Computed values

* surface reaction CH3(ads) + O(ads) → CH2(ads) + OH(ads) on Ir(111): r2SCAN+rVV10//rev-vdW-DF2 (remark: the same calculation in rev-vdW-DF2 missed its lab check) activation barrier from the separately adsorbed reactants 1.47 eV
* c-[C(CCHO)CCHCHCH]* + O* → c-[C(CCO)CCHCHCH]* + OH* on Rh(211): RPBE//rev-vdW-DF2 activation barrier from the separately adsorbed reactants 1.34 eV
* TaCl5(a) + Si(a) → TaCl4(a) + SiCl(a) on TaSi2(10-12) (Si-terminated): r2SCAN+rVV10//rev-vdW-DF2 (remark: the same calculation in rev-vdW-DF2 missed its lab check; the barrier may be far too high, as the path may not begin at the reactant's lowest pose) activation barrier from the separately adsorbed reactants 1.11 eV
* the reaction H2* + Cl* → HCl* + H* on Mo/N-terminated β-Mo2N(001): r2SCAN+rVV10//rev-vdW-DF2 (remark: the same calculation in rev-vdW-DF2 missed its lab check) activation barrier from the separately adsorbed reactants 1.84 eV
* reaction Ru(chd)* + O* → Ru(cyclo[CH2CHCHCHCHCH])* + OH* on Ru(0001), chd: 1,3-cyclohexadiene: RPBE//rev-vdW-DF2 activation barrier from the separately adsorbed reactants 1.40 eV
* reaction of adsorbed H2 with adsorbed Cl to give adsorbed HCl and adsorbed H on the Si-terminated (111) surface of NiSi2: optB88-vdW//rev-vdW-DF2 (remark: the same calculation in rev-vdW-DF2 missed its lab check) activation barrier from the separately adsorbed reactants 1.28 eV
* the reaction H2* + Cl* → HCl* + H* on Al-terminated RuAl(100): optB88-vdW//rev-vdW-DF2 (remark: the same calculation in rev-vdW-DF2 missed its lab check; probably too high; only an estimate, as no saddle converged; the top lies below the separated reactants or products) activation barrier from the separately adsorbed reactants 1.43 eV
* surface reaction between Al(CH3)3* and MoO2Cl2* giving Al(CH3)3Cl* and MoO2Cl* on molybdenum (111): RPBE//rev-vdW-DF2 (remark: only an estimate, as no saddle converged) activation barrier from the separately adsorbed reactants 2.54 eV
* Al(N(CH3)2)2* + TaF5* → Al(N(CH3)2)2F* + TaF4* on the Al-terminated Al3Ta(110) surface: rev-vdW-DF2 (remark: this method missed its lab check) activation barrier from the separately adsorbed reactants 0.09 eV
* surface step NH3* + O* → NH2* + OH* on the Ni/Si-terminated (111) face of NiSi: rev-vdW-DF2 (remark: this method missed its lab check) activation barrier from the separately adsorbed reactants 0.62 eV
* surface reaction CH3C(CH2)N(ads) + O(ads) → CH3C(CH)N(ads) + OH(ads) on Ni(111): RPBE//rev-vdW-DF2 activation barrier from the separately adsorbed reactants 1.33 eV
* conversion of H2O* and O* into 2 OH* on CoSi(100) terminated by both cobalt and silicon: optB88-vdW//rev-vdW-DF2 (remark: the same calculation in rev-vdW-DF2 missed its lab check; a lower minimum lies just before the saddle) activation barrier from the separately adsorbed reactants 0.06 eV